Simulation summary

compound, space group, system, functional, result
CdHg5Te6, No. 5, +3% (001) biaxial strain, HSE06@PBE, calculated E_g^dir 1.247 eV
2H-aluminum phosphide, -, +2% uniaxial deformation along [1-100], PET-OMAD-S (machine-learned potential), lowest ω_opt(Γ) (< 0 if imaginary) 96.34 cm⁻¹